Formula	Space group	System	Method	Remark	Result
V2WTaS8	Pmm2, #25	+2.4% (010) biaxial strain	DFT (r2SCAN)	-	density of states within about 0.4 eV of the Fermi energy 0.282 states/eV per atom; near-EF spin polarization -28.30 %; highest spin moment of any atom 1.332 μ_B
Au3Si	Pmm2, #25	-	hybrid DFT (HSE06)	-	V/N 17.5 Å3/atom
ZnMgSr2N	P4/mmm, #123	-	MACE-MPA-0 (machine-learned potential)	-	V/N 24.2 Å3/atom
AlGa7N5As3	P3m1, #156	-1.5% (0001) biaxial strain	SevenNet-0 (machine-learned potential)	-	lowest optical-branch frequency at the BZ center (negative for an imaginary mode) 54.41 cm-1
SiSe2	C2221, #20	-	B1WC	-	computed direct band gap 2.947 eV
Au3BaSi	R3m, #160	-	hybrid DFT (HSE06)	-	computed band gap 0.00 eV
MnP-type VS	-	+1.5% shear, axes [001] and [100]	HISS	-	computed band gap 0.00 eV
Au2Ca2PSb	P3m1, #156	at a pressure of 4 GPa	optB86b-vdW	-	density of states within about 0.2 eV of the Fermi energy 0.068 states/eV per atom
AuFe4Zr	F-43m, #216	-1% (001) biaxial strain	r2SCAN+rVV10	-	magnetization M 1.53 μB per atom
ScGe2NbO8	I-4, #82	-	rMS-RPBEl	-	ΔHf -2.16 eV atom⁻¹
GaInN2	P-4m2, #115	at a pressure of 15 GPa	GFN1-xTB (tight binding)	-	V/N 13.1 Å3/atom
CuAuPt2	P4mm, #99	-	PET-OMAD-S (machine-learned potential)	-	B0 206 GPa
CaMgC3	Pmn21	-	r2SCAN0	-	computed direct band gap 3.404 eV
Zn3Mg3SiO8	C2/m, #12	-	hybrid DFT (HSE06)	-	V/N 9.8 Å3/atom
Ga2NiFe5	I4/mmm, #139	biaxially strained by -3% in the (100) plane, cell otherwise fixed	DFT (r2SCAN)	-	density of states within about 0.2 eV of the Fermi energy 0.495 states/eV per atom; near-EF spin polarization -64.51 %; highest spin moment of any atom 2.620 μ_B; elastic strain energy 30.93 meV atom⁻¹; mean biaxial stress (tension positive) -15.19 GPa
MgHgS2	Pmn21	-	hybrid DFT (HSE06)	-	mass per unit volume 5.308 g/cc; avg. NN distance rNN 2.397 Å; unit-cell edge length a 3.810 Å; unit-cell edge length b 7.795 Å; lattice parameter c 6.089 Å; average distance from the S site to its first coordination shell 2.630 Å
GaB2P3	P3m1, #156	-0.8% (0001) biaxial strain	hybrid DFT (HSE06)	-	V/N 14.0 Å3/atom
Sn2MoZrS8	C2/m, #12	-	DFT (r2SCAN)	-	computed band gap 0.00 eV
RhWTa2	Fm-3m, #225	-	DFT (PBEsol)	-	density of states within about 0.2 eV of the Fermi energy 0.906 states/eV per atom; mean Fermi velocity ⟨vF⟩ 3.670 10⁵ m/s; GH 102.7 GPa; VRH Young's modulus 272.3 GPa; elastic stiffness constant C11 386.2 GPa; elastic stiffness constant C12 197.5 GPa
monoclinic Cu2SiS3	-	uniaxial strain ε = +3.6% along [001]	DFT (PBEsol)	doubtful	low-frequency dielectric constant 11.9
PbSnGe3Si3	Pm, #6	-	PET-OMAD-S (machine-learned potential)	-	vt (polycrystal) 2.373 km s⁻¹; Debye temperature from elastic constants 270.4 K
wurtzite CdSe	P63mc, #186	uniaxial strain ε = -2.25% along [11-20]	DFT (r2SCAN)	-	mean lateral strain ε_lat 0.795 %
LaGaOS2	Pca21	-	DFT (PBEsol)	-	conduction-band effective mass 1.45 m0
MnAuRhTa	I-4m2, #119	-	hybrid DFT (HSE06)	-	B0 185 GPa